formula	system	theory	remark	result
α-cristobalite SiO2(101) surface with 4.9 single silanol groups per nm²	Si atom (in C4H12NSi; bonded to 2 H and N, and to O of the surface) of the adsorbed product of the step O-H* + SiH2(NEt2)2 → O-SiH2(NEt2)* + HNEt2, surface coverage 0.61 nm⁻²	r2SCAN ΔSCF on r2SCAN+rVV10 geometries	not checked against measurements; the product may have lower forms	core-level Si 2p3/2 binding-energy shift (relative to Si bonded to 2 H and 2 N in gaseous SiH2(NEt2)2) 1.31 eV; initial-state part of the Si 2p3/2 shift (relative to Si bonded to 2 H and 2 N in gaseous SiH2(NEt2)2) 1.64 eV; final-state (screening) part of the Si 2p3/2 shift (relative to Si bonded to 2 H and 2 N in gaseous SiH2(NEt2)2) -0.33 eV
hydroxylated α-Al2O3(0001), with 15.3 bridging OH per nm²	Si atom (bonded to 3 Cl and Si) of intact adsorbed Si2Cl6, coverage 0.73 per nm²	r2SCAN ΔSCF on r2SCAN+rVV10 geometries	not checked against measurements; partly dissociated, with a bond stretched by over 18%; a bond of the surface opens	BE(Si 2p3/2) − BE(Si 2p3/2, Si bonded to 3 Cl and Si in Si2Cl6 gas) -2.74 eV; Si 2p3/2 chemical shift in the initial-state approximation, referenced to silicon bonded to 3 Cl and one Si in the free Si2Cl6 molecule -1.87 eV; core-hole screening contribution to the Si 2p3/2 binding energy shift with respect to Si bound to 3 Cl and another Si in gaseous Si2Cl6 -0.87 eV
Ru(0001), with a quarter layer of O in hcp hollows (2×2)	Si atom (in C3H9Si; bonded to 3 C, and to O of the surface) of reacted SiHMe3 (split into C3H9Si (on O) and H (on Ru)), coverage 0.99 per nm²	RPBE ΔSCF on r2SCAN+rVV10 geometries	not checked against measurements; other products may be lower	core-level Si 2p3/2 binding-energy shift (relative to Si bonded to H and 3 C in gaseous SiHMe3, after adding the adsorbate-free surface's work function) -0.05 eV
bare Si(100), with buckled dimers (p(2×2))	Si atom (in H8NSi3; bonded to 3 H and N; Si-N 1.75 Å) of reacted trisilylamine (split into H8NSi3 (on Si) and H (on Si)), coverage 0.85 per nm²	PBEsol ΔSCF on r2SCAN+rVV10 geometries	not checked against measurements; other products may be lower	chemical shift of the silicon 2p3/2 binding energy relative to silicon bound to 3 H and N in SiH3(NSi2H6) vapour -0.59 eV